Relaxed structures from a DFT study of W on Si's site near the interface of pseudomorphic Si0.75Ge0.25 on Si(001)

They can include metastable forms and reference structures, such as a clean host or a free molecule. Learned potentials proposed many of the starting structures, and made any amorphous part.

A periodic cell (Ge30Si209W, charge -2), relaxed in r2SCAN:
240
Lattice="12.174 0 0 0 12.174 0 0 0 32.9198" pbc="T T T"
Si 7.92 0.589 0.699
Si 11.567 1.845 0.706
Si 3.041 3.023 0.72
Si 6.684 4.277 0.7
Ge 10.346 5.464 0.726
Si 1.832 6.677 0.718
Si 5.474 7.917 0.713
Ge 9.126 9.126 0.724
Ge 0.632 10.301 0.701
Si 4.274 11.556 0.724
Ge 0.018 0.015 2.104
Si 3.663 1.204 2.094
Ge 7.313 2.431 2.097
Si 10.969 3.62 2.124
Si 2.409 4.84 2.074
Si 6.108 6.098 2.066
Si 9.755 7.298 2.133
Si 1.233 8.47 2.121
Si 4.863 9.727 2.099
Si 8.479 10.967 2.103
Si 1.871 0.594 3.487
Si 5.474 1.781 3.479
Si 9.163 3.009 3.501
Si 0.607 4.262 3.477
Ge 4.253 5.482 3.454
Si 7.915 6.694 3.452
Si 11.586 7.88 3.493
Si 3.046 9.121 3.48
Si 6.678 10.335 3.479
Ge 10.315 11.551 3.518
Si 7.302 8.496 4.813
Si 2.476 10.955 4.846
Si 9.721 1.218 4.922
Ge 1.216 2.42 4.887
Ge 4.874 3.61 4.895
Ge 8.534 4.862 4.874
Si 0.01 6.063 4.878
Si 3.617 7.303 4.858
Si 10.983 9.691 4.855
Si 6.093 12.157 4.861
Si 1.832 6.663 6.248
Ge 5.484 7.862 6.227
Ge 9.144 9.056 6.228
Si 4.271 11.591 6.23
Si 7.888 0.602 6.26
Si 11.543 1.806 6.289
Si 3.037 3.032 6.306
Si 6.71 4.233 6.286
Si 10.385 5.448 6.274
Ge 0.637 10.34 6.251
Si 3.666 1.207 7.641
Si 7.308 2.413 7.641
Si 1.228 8.471 7.62
Ge 4.885 9.755 7.633
Si 0.015 0.007 7.659
Si 10.968 3.633 7.657
Si 2.442 4.859 7.651
Si 6.079 6.03 7.653
Si 9.729 7.228 7.651
Ge 8.527 10.926 7.663
Si 1.843 0.619 9.014
Si 5.484 1.834 9.006
Si 9.135 3.01 9.011
Si 0.622 4.249 9.024
Si 4.27 5.42 9.032
Si 7.903 6.63 9.003
Ge 11.572 7.878 9.035
Si 10.389 11.546 9.031
Ge 3.027 9.1 9.052
Si 6.698 10.28 9.07
Si 9.754 1.185 10.367
Si 1.281 2.45 10.386
Si 4.879 3.617 10.425
Si 8.491 4.823 10.367
Si 0.06 6.048 10.431
Si 10.954 9.733 10.421
Si 2.39 10.968 10.387
Ge 6.121 12.168 10.391
Ge 3.668 7.222 10.486
Ge 7.257 8.406 10.488
Ge 11.607 1.782 11.747
Ge 10.325 5.497 11.739
Si 7.977 0.592 11.777
Si 3.046 3.073 11.815
Si 6.714 4.237 11.783
Si 9.131 9.133 11.788
Si 0.615 10.316 11.773
Ge 4.234 11.541 11.784
Si 1.838 6.591 11.878
Si 5.472 7.679 11.99
Si 3.643 1.235 13.14
Si 7.337 2.404 13.098
Si 9.704 7.326 13.144
Si 1.274 8.507 13.118
Ge 10.905 3.631 13.177
Ge 4.875 9.658 13.204
Si 8.53 10.951 13.156
Si 0.023 12.115 13.158
Si 2.57 4.851 13.287
Si 6.032 5.796 13.431
Si 0.623 4.253 14.439
Si 1.851 0.562 14.489
Ge 5.448 2.015 14.505
Si 9.055 3.078 14.548
Si 7.919 6.702 14.529
Ge 11.571 7.971 14.479
Si 10.355 11.561 14.512
Si 3.035 9.036 14.586
Si 6.708 10.4 14.55
Si 4.964 4.322 15.307
Si 6.057 0.087 15.873
Ge 9.705 1.23 15.901
Ge 1.212 2.38 15.887
W 2.625 4.869 15.856
Si 8.56 4.924 15.924
Ge 0.01 6.112 15.896
Si 3.689 7.175 15.86
Si 7.297 8.542 15.893
Si 10.947 9.778 15.915
Si 2.438 10.922 15.874
Si 6.617 4.363 17.11
Si 5.447 7.916 17.226
Si 4.259 11.566 17.224
Si 7.854 0.623 17.278
Si 11.54 1.852 17.297
Si 3.06 3.037 17.302
Si 10.368 5.477 17.299
Si 1.877 6.816 17.298
Si 9.122 9.145 17.258
Si 0.608 10.377 17.259
Si 7.244 2.523 18.529
Si 12.165 0.022 18.628
Si 3.687 1.213 18.607
Si 2.453 4.902 18.632
Si 6.095 6.117 18.593
Si 9.74 7.324 18.63
Si 4.872 9.746 18.593
Si 8.502 10.971 18.625
Si 10.95 3.669 18.658
Si 1.184 8.566 18.663
Si 9.076 3.079 19.948
Si 1.825 0.653 19.967
Si 5.491 1.87 19.972
Si 0.614 4.301 19.983
Si 4.273 5.52 19.963
Si 7.9 6.719 19.977
Si 11.54 7.939 20.013
Si 3.05 9.161 19.98
Si 6.678 10.363 19.983
Si 10.33 11.586 19.986
Si 6.092 0.032 21.335
Si 9.709 1.254 21.324
Si 1.215 2.471 21.34
Si 4.863 3.691 21.334
Si 8.509 4.895 21.343
Si 3.658 7.33 21.343
Si 7.296 8.542 21.348
Si 2.439 10.995 21.333
Si 12.166 6.11 21.358
Si 10.934 9.768 21.363
Si 7.909 0.628 22.71
Si 11.55 1.852 22.688
Si 3.044 3.07 22.702
Si 6.688 4.281 22.708
Si 10.338 5.495 22.711
Si 1.829 6.72 22.705
Si 5.474 7.936 22.714
Si 9.114 9.15 22.723
Si 0.608 10.377 22.699
Si 4.262 11.598 22.7
Si 12.162 0.027 24.061
Si 3.649 1.243 24.068
Si 7.301 2.454 24.071
Si 10.95 3.668 24.07
Si 2.433 4.891 24.07
Si 6.083 6.105 24.074
Si 9.73 7.319 24.076
Si 1.215 8.546 24.065
Si 4.869 9.767 24.067
Si 8.514 10.978 24.081
Si 1.819 0.629 25.427
Si 5.477 1.84 25.435
Si 9.128 3.053 25.436
Si 0.607 4.275 25.431
Si 4.259 5.492 25.435
Si 7.909 6.706 25.441
Si 11.563 7.928 25.432
Si 3.042 9.152 25.43
Si 6.689 10.366 25.441
Si 10.346 11.58 25.438
Si 6.082 0.014 26.804
Si 9.738 1.229 26.805
Si 1.215 2.45 26.799
Si 4.869 3.664 26.798
Si 8.518 4.876 26.803
Si 12.172 6.099 26.797
Si 3.649 7.32 26.793
Si 7.302 8.533 26.799
Si 10.954 9.75 26.799
Si 2.43 10.975 26.794
Si 7.91 0.615 28.166
Si 11.567 1.836 28.167
Si 3.045 3.051 28.163
Si 6.693 4.263 28.167
Si 10.346 5.481 28.162
Si 1.827 6.705 28.16
Si 5.477 7.917 28.158
Si 9.129 9.138 28.164
Si 0.61 10.355 28.16
Si 4.255 11.575 28.165
Si 0.005 0.005 29.526
Si 3.651 1.225 29.533
Si 7.301 2.436 29.534
Si 10.957 3.658 29.536
Si 2.437 4.878 29.525
Si 6.078 6.088 29.526
Si 9.734 7.305 29.523
Si 1.22 8.528 29.526
Si 4.87 9.74 29.52
Si 8.521 10.963 29.53
Si 1.829 0.608 30.897
Si 5.477 1.825 30.904
Si 9.127 3.039 30.896
Si 0.618 4.264 30.893
Si 4.258 5.478 30.9
Si 7.905 6.695 30.885
Si 11.565 7.906 30.881
Si 3.054 9.124 30.89
Si 6.692 10.348 30.889
Si 10.353 11.572 30.888
Si 8.497 4.863 32.245
Si 7.278 8.512 32.247
Si 10.955 9.732 32.227
Si 2.474 10.956 32.247
Si 9.745 1.215 32.267
Si 1.22 2.434 32.261
Si 4.859 3.65 32.27
Si 0.02 6.093 32.253
Si 3.65 7.301 32.271
Si 6.089 12.167 32.265

A periodic cell (Ge30Si209W, charge -2), relaxed in r2SCAN:
240
Lattice="12.174 0 0 0 12.174 0 0 0 32.9198" pbc="T T T"
Si 7.916 0.596 0.687
Si 11.565 1.85 0.692
Si 3.039 3.029 0.71
Si 6.681 4.283 0.689
Ge 10.344 5.471 0.712
Si 1.831 6.681 0.709
Si 5.471 7.922 0.706
Ge 9.123 9.131 0.713
Ge 0.63 10.306 0.691
Si 4.271 11.561 0.713
Ge 0.015 0.022 2.087
Si 3.662 1.211 2.079
Ge 7.311 2.44 2.083
Si 10.971 3.63 2.103
Si 2.409 4.847 2.062
Si 6.106 6.104 2.056
Si 9.75 7.304 2.117
Si 1.231 8.476 2.107
Si 4.857 9.734 2.086
Si 8.473 10.975 2.086
Ge 4.25 5.493 3.442
Si 7.911 6.707 3.438
Si 1.868 0.605 3.465
Si 5.47 1.795 3.462
Si 9.165 3.029 3.474
Si 0.605 4.271 3.459
Si 11.58 7.888 3.473
Si 3.041 9.131 3.466
Si 6.67 10.35 3.459
Ge 10.308 11.564 3.495
Si 6.089 0 4.838
Si 3.613 7.315 4.844
Si 7.291 8.514 4.79
Si 10.971 9.702 4.824
Si 2.467 10.969 4.824
Si 9.724 1.243 4.888
Ge 1.216 2.428 4.865
Ge 4.871 3.622 4.88
Ge 8.533 4.875 4.854
Si 0.006 6.073 4.856
Si 7.891 0.643 6.216
Si 1.823 6.677 6.227
Ge 5.48 7.882 6.21
Ge 9.131 9.08 6.199
Ge 0.617 10.356 6.215
Si 4.262 11.611 6.2
Si 11.541 1.819 6.263
Si 3.032 3.044 6.287
Si 6.709 4.251 6.266
Si 10.383 5.461 6.251
Si -0.001 0.014 7.632
Si 3.658 1.218 7.622
Si 7.305 2.435 7.621
Si 10.968 3.642 7.63
Si 2.431 4.872 7.628
Si 6.08 6.05 7.631
Si 9.715 7.248 7.613
Si 1.209 8.494 7.583
Ge 4.879 9.785 7.604
Ge 8.541 10.982 7.606
Si 1.828 0.611 8.978
Si 5.476 1.858 8.984
Si 9.139 3.024 8.984
Si 0.614 4.26 9.003
Si 4.262 5.441 8.994
Si 7.905 6.647 8.978
Ge 11.545 7.912 8.992
Ge 3.007 9.131 9.004
Si 6.716 10.365 8.992
Si 10.378 11.572 9.02
Si 1.252 2.429 10.343
Si 8.496 4.827 10.342
Ge 6.114 0.027 10.377
Si 9.732 1.208 10.366
Si 4.864 3.642 10.387
Si 0.02 6.082 10.374
Ge 3.663 7.262 10.414
Ge 7.316 8.517 10.362
Si 10.954 9.757 10.409
Si 2.382 10.978 10.373
Ge 11.589 1.799 11.745
Si 3.028 3.043 11.743
Si 6.7 4.251 11.737
Ge 10.321 5.504 11.734
Si 7.949 0.627 11.788
Si 1.799 6.67 11.781
Si 5.516 7.872 11.785
Si 9.14 9.152 11.777
Si 0.61 10.335 11.77
Ge 4.221 11.576 11.77
Si 3.608 1.243 13.142
Si 7.304 2.445 13.122
Si 2.422 4.854 13.126
Si 6.127 6.062 13.135
Si 9.719 7.337 13.149
Si 1.26 8.524 13.123
Si 8.529 10.964 13.149
Ge 10.934 3.652 13.186
Ge 4.883 9.704 13.177
Si 0.012 12.134 13.158
Si 1.823 0.59 14.516
Ge 5.471 1.809 14.527
Si 9.069 3.061 14.533
Si 0.631 4.264 14.514
W 4.272 5.459 14.519
Si 7.926 6.695 14.523
Ge 11.577 7.948 14.504
Si 6.736 10.335 14.548
Si 10.354 11.551 14.513
Si 3.026 9.119 14.556
Ge 9.713 1.216 15.905
Ge 1.226 2.431 15.912
Si 4.878 3.655 15.944
Si 8.508 4.878 15.905
Ge 0.021 6.075 15.929
Si 3.656 7.304 15.907
Si 7.314 8.504 15.899
Si 10.95 9.766 15.918
Si 2.429 10.96 15.888
Si 6.089 12.126 15.911
Si 7.876 0.588 17.299
Si 11.559 1.826 17.304
Si 3.075 3.031 17.308
Si 6.705 4.257 17.289
Si 10.324 5.461 17.282
Si 1.862 6.712 17.308
Si 5.479 7.925 17.269
Si 9.127 9.124 17.268
Si 0.613 10.356 17.27
Si 4.253 11.549 17.267
Si 3.648 1.194 18.65
Si 2.447 4.865 18.645
Si 6.086 6.092 18.628
Si 9.736 7.299 18.636
Si 1.208 8.527 18.647
Si 4.88 9.74 18.643
Si 8.516 10.942 18.646
Si 12.173 12.168 18.647
Si 7.316 2.435 18.652
Si 10.951 3.652 18.654
Si 1.827 0.593 20.011
Si 5.48 1.82 20.001
Si 9.136 3.029 20.017
Si 0.617 4.261 19.998
Si 4.269 5.477 19.999
Si 7.905 6.695 19.995
Si 11.558 7.914 20.002
Si 3.045 9.131 19.998
Si 6.693 10.35 20.013
Si 10.345 11.556 20.005
Si 6.095 0.003 21.37
Si 9.747 1.207 21.375
Si 1.218 2.431 21.36
Si 4.873 3.65 21.359
Si 8.522 4.869 21.359
Si -0.001 6.085 21.36
Si 3.652 7.301 21.357
Si 7.303 8.517 21.365
Si 10.949 9.732 21.37
Si 2.434 10.946 21.371
Si 7.918 0.606 22.733
Si 11.573 1.818 22.729
Si 3.045 3.041 22.719
Si 6.698 4.257 22.722
Si 10.348 5.475 22.721
Si 1.826 6.694 22.72
Si 5.476 7.91 22.723
Si 9.124 9.128 22.731
Si 0.606 10.338 22.729
Si 4.263 11.564 22.725
Si 3.653 1.216 24.084
Si 7.309 2.434 24.087
Si 10.959 3.649 24.084
Si 2.434 4.866 24.081
Si 6.087 6.083 24.083
Si 9.739 7.298 24.085
Si 1.215 8.514 24.087
Si 4.871 9.736 24.084
Si 8.521 10.953 24.093
Si 0.004 12.167 24.09
Si 1.829 0.606 25.447
Si 5.48 1.823 25.444
Si 9.134 3.04 25.448
Si 0.61 4.259 25.445
Si 4.261 5.474 25.442
Si 7.914 6.69 25.445
Si 11.564 7.907 25.448
Si 3.044 9.128 25.444
Si 6.694 10.344 25.449
Si 10.35 11.562 25.45
Si 9.741 1.215 26.811
Si 1.219 2.433 26.807
Si 4.87 3.648 26.804
Si 8.521 4.864 26.808
Si -0.001 6.082 26.81
Si 3.652 7.301 26.802
Si 7.307 8.516 26.806
Si 10.959 9.735 26.809
Si 2.438 10.954 26.806
Si 6.085 12.171 26.807
Si 7.911 0.605 28.167
Si 11.569 1.826 28.171
Si 3.046 3.042 28.167
Si 6.694 4.254 28.168
Si 10.346 5.471 28.169
Si 1.828 6.695 28.165
Si 5.48 7.906 28.161
Si 9.132 9.128 28.169
Si 0.613 10.345 28.166
Si 4.26 11.563 28.171
Si 3.653 1.217 29.532
Si 7.3 2.427 29.531
Si 10.957 3.649 29.537
Si 2.438 4.869 29.526
Si 6.08 6.08 29.526
Si 9.736 7.297 29.525
Si 1.223 8.521 29.527
Si 4.874 9.731 29.521
Si 8.523 10.955 29.53
Si 0.006 12.172 29.527
Si 1.829 0.607 30.893
Si 5.475 1.823 30.9
Si 9.125 3.035 30.891
Si 0.617 4.261 30.89
Si 4.258 5.476 30.896
Si 7.904 6.692 30.882
Si 11.566 7.905 30.877
Si 3.055 9.122 30.888
Si 6.694 10.345 30.887
Si 10.353 11.569 30.885
Si 8.496 4.862 32.237
Si 0.02 6.094 32.245
Si 7.277 8.511 32.242
Si 10.955 9.732 32.221
Si 2.474 10.957 32.24
Si 9.744 1.214 32.258
Si 1.221 2.434 32.254
Si 4.858 3.65 32.263
Si 3.651 7.3 32.265
Si 6.088 12.166 32.256

A periodic cell (Ge30Si209W, charge -1, net moment 1 μB), relaxed in r2SCAN:
240
Lattice="12.174 0 0 0 12.174 0 0 0 32.9198" pbc="T T T"
Si 7.916 0.595 0.685
Si 11.565 1.849 0.69
Si 3.039 3.028 0.709
Si 6.681 4.282 0.688
Ge 10.345 5.47 0.711
Si 1.831 6.68 0.707
Si 5.471 7.921 0.704
Ge 9.123 9.13 0.711
Ge 0.63 10.305 0.689
Si 4.271 11.56 0.711
Ge 0.015 0.021 2.084
Si 3.662 1.211 2.076
Ge 7.311 2.439 2.08
Si 10.971 3.629 2.101
Si 2.41 4.846 2.06
Si 6.106 6.104 2.054
Si 9.751 7.304 2.115
Si 1.232 8.476 2.104
Si 4.857 9.734 2.083
Si 8.474 10.974 2.083
Ge 4.251 5.492 3.438
Si 7.911 6.707 3.434
Si 1.867 0.604 3.461
Si 5.471 1.794 3.458
Si 9.165 3.028 3.471
Si 0.606 4.27 3.456
Si 11.581 7.888 3.469
Si 3.041 9.13 3.463
Si 6.67 10.35 3.455
Ge 10.308 11.563 3.49
Si 6.09 -0.001 4.834
Ge 8.533 4.874 4.849
Si 3.614 7.315 4.84
Si 7.292 8.514 4.785
Si 10.972 9.703 4.82
Si 2.467 10.969 4.819
Si 9.724 1.242 4.883
Ge 1.216 2.428 4.861
Ge 4.872 3.622 4.875
Si 0.006 6.073 4.851
Si 7.892 0.641 6.212
Si 10.384 5.461 6.244
Si 1.823 6.678 6.221
Ge 5.481 7.882 6.204
Ge 9.131 9.081 6.193
Ge 0.618 10.358 6.211
Si 4.262 11.611 6.195
Si 11.541 1.818 6.258
Si 3.032 3.044 6.28
Si 6.71 4.25 6.26
Si 12.172 0.015 7.629
Si 3.658 1.218 7.616
Si 7.307 2.434 7.614
Si 10.967 3.642 7.623
Si 2.431 4.873 7.62
Si 6.081 6.05 7.622
Si 9.716 7.249 7.604
Si 1.208 8.495 7.577
Ge 4.881 9.784 7.597
Ge 8.542 10.98 7.602
Si 1.829 0.613 8.974
Si 5.478 1.854 8.976
Si 9.14 3.022 8.979
Si 0.613 4.261 8.993
Si 4.262 5.442 8.984
Si 7.908 6.647 8.968
Ge 11.544 7.916 8.985
Ge 3.006 9.136 8.996
Si 6.715 10.364 8.987
Si 10.377 11.572 9.018
Si 1.249 2.434 10.335
Si 8.502 4.83 10.331
Ge 6.116 0.027 10.372
Si 9.735 1.21 10.363
Si 4.869 3.642 10.374
Si 0.015 6.081 10.361
Ge 3.659 7.264 10.401
Ge 7.319 8.514 10.353
Si 10.952 9.757 10.405
Si 2.38 10.979 10.369
Ge 11.592 1.8 11.742
Si 3.034 3.041 11.73
Si 6.706 4.255 11.726
Ge 10.322 5.505 11.73
Si 7.952 0.627 11.782
Si 1.793 6.668 11.767
Si 5.511 7.875 11.771
Si 9.136 9.152 11.774
Si 0.608 10.336 11.766
Ge 4.222 11.575 11.761
Si 3.607 1.243 13.137
Si 7.318 2.454 13.115
Si 2.406 4.843 13.112
Si 6.141 6.073 13.127
Si 9.708 7.333 13.144
Si 1.246 8.517 13.116
Si 8.529 10.966 13.147
Ge 10.946 3.657 13.181
Ge 4.884 9.704 13.171
Si 0.011 12.134 13.157
Si 1.826 0.583 14.514
Ge 5.479 1.812 14.508
Si 9.081 3.067 14.535
Si 0.638 4.261 14.529
W 4.268 5.463 14.524
Si 7.92 6.697 14.535
Ge 11.567 7.944 14.506
Si 3.021 9.115 14.538
Si 6.732 10.344 14.545
Si 10.354 11.552 14.513
Ge 9.717 1.218 15.906
Ge 1.231 2.422 15.919
Si 8.508 4.878 15.912
Ge 0.022 6.077 15.934
Si 3.65 7.33 15.925
Si 7.31 8.513 15.904
Si 10.947 9.767 15.919
Si 2.43 10.948 15.89
Si 6.088 12.139 15.914
Si 4.885 3.629 15.951
Si 7.879 0.592 17.301
Si 11.559 1.824 17.309
Si 3.072 3.034 17.319
Si 6.708 4.255 17.299
Si 10.325 5.462 17.29
Si 1.857 6.715 17.322
Si 5.486 7.926 17.282
Si 9.127 9.126 17.273
Si 0.61 10.353 17.272
Si 4.252 11.55 17.268
Si 6.088 6.091 18.641
Si 9.736 7.301 18.641
Si 8.515 10.944 18.649
Si 3.653 1.194 18.658
Si 7.316 2.432 18.662
Si 10.952 3.65 18.659
Si 2.445 4.867 18.658
Si 1.206 8.531 18.659
Si 4.875 9.742 18.651
Si -0.001 12.167 18.651
Si 1.825 0.596 20.014
Si 5.481 1.819 20.01
Si 9.137 3.03 20.024
Si 0.613 4.261 20.007
Si 4.269 5.478 20.011
Si 7.909 6.696 20.004
Si 11.556 7.915 20.01
Si 3.043 9.133 20.007
Si 6.693 10.349 20.017
Si 10.345 11.556 20.008
Si 6.093 0.001 21.376
Si 9.746 1.206 21.378
Si 1.218 2.431 21.366
Si 4.872 3.649 21.367
Si 8.522 4.868 21.366
Si 12.172 6.086 21.367
Si 3.652 7.304 21.366
Si 7.302 8.518 21.371
Si 10.947 9.734 21.375
Si 2.434 10.949 21.377
Si 7.918 0.604 22.737
Si 11.572 1.818 22.733
Si 3.044 3.041 22.726
Si 6.698 4.256 22.729
Si 10.348 5.475 22.728
Si 1.825 6.694 22.726
Si 5.476 7.91 22.729
Si 9.124 9.128 22.736
Si 0.605 10.34 22.733
Si 4.263 11.564 22.731
Si 3.653 1.216 24.089
Si 7.308 2.432 24.091
Si 10.958 3.648 24.088
Si 2.434 4.867 24.086
Si 6.087 6.083 24.088
Si 9.738 7.299 24.09
Si 1.215 8.515 24.091
Si 4.87 9.736 24.09
Si 8.521 10.953 24.098
Si 0.003 12.167 24.094
Si 5.479 1.822 25.448
Si 0.61 4.258 25.448
Si 4.26 5.473 25.446
Si 7.913 6.689 25.449
Si 3.043 9.128 25.447
Si 1.828 0.606 25.451
Si 9.133 3.039 25.451
Si 11.563 7.907 25.451
Si 6.694 10.343 25.453
Si 10.349 11.562 25.454
Si 9.741 1.215 26.815
Si 1.219 2.433 26.81
Si 4.87 3.648 26.807
Si 8.521 4.863 26.811
Si -0.001 6.082 26.812
Si 3.652 7.3 26.805
Si 7.306 8.516 26.809
Si 10.958 9.734 26.812
Si 2.437 10.954 26.809
Si 6.084 12.17 26.811
Si 7.91 0.604 28.17
Si 11.568 1.825 28.173
Si 3.046 3.041 28.169
Si 6.693 4.253 28.17
Si 10.346 5.47 28.171
Si 1.828 6.694 28.167
Si 5.479 7.905 28.163
Si 9.131 9.127 28.171
Si 0.612 10.345 28.168
Si 4.26 11.562 28.172
Si 3.653 1.217 29.533
Si 7.299 2.427 29.532
Si 10.957 3.649 29.538
Si 2.438 4.869 29.527
Si 6.08 6.079 29.527
Si 9.735 7.296 29.526
Si 1.223 8.52 29.529
Si 4.874 9.73 29.522
Si 8.522 10.954 29.531
Si 0.006 12.171 29.528
Si 1.829 0.605 30.893
Si 5.475 1.822 30.901
Si 9.125 3.034 30.891
Si 0.617 4.261 30.89
Si 4.257 5.475 30.897
Si 7.904 6.691 30.883
Si 11.565 7.904 30.877
Si 3.055 9.121 30.888
Si 6.693 10.344 30.887
Si 10.353 11.568 30.885
Si 8.496 4.861 32.237
Si 0.02 6.093 32.244
Si 7.277 8.51 32.241
Si 10.955 9.731 32.22
Si 2.474 10.956 32.239
Si 9.744 1.214 32.258
Si 1.221 2.433 32.253
Si 4.858 3.649 32.262
Si 3.651 7.3 32.265
Si 6.088 12.166 32.256
